non-defect Zn-O bond near the interface of a-InGaZn4O7 covered by a-HfO2, 1.9 Å into the amorphous InGaZn4O7 from interface 2, total charge 0, reaction: Zn-O + H2O → Zn-OH + H-O
functional: RPBE
remark: one path at one site in one model; the top is that of the reactants' approach, before the bond breaks; not checked against measurements
energy of the transition state relative to the neutral site alone and H2O in the gas: 1.31 eV